DFT results

ScZrNb18V18C38 [R-3] by r2SCAN → net magnetization 0.00 μB per atom
AcCuTeS [P21/c] by r2SCAN+rVV10 → net magnetization 0.00 μB per atom
Sr16Bi7PdSc7HfO48 [P-1] by r2SCANh → net magnetization 0.00 μB per atom
cubic sodium tantalate by r2SCAN → net magnetization 0.00 μB per atom
TaPt2 [Pnma] by r2SCAN → net magnetization 0.00 μB per atom
Ti10Cd2PbB16 [Immm] by r2SCAN → net magnetization 0.00 μB per atom
YAlH6 [R-3m] by r2SCAN → net magnetization 0.00 μB per atom
B2TeF6 [C2] by r2SCAN+rVV10 → net magnetization 0.00 μB per atom
Ba2CoSbO6 [P-6m2] by r2SCAN+U → net magnetization 0.00 μB per atom
L10 TiGa by r2SCAN → net magnetization 0.00 μB per atom
LuTa3O9 [P21/m] by r2SCANh → net magnetization 0.00 μB per atom
RbHf2Ti2N5 [R-3m] by r2SCAN → net magnetization 0.00 μB per atom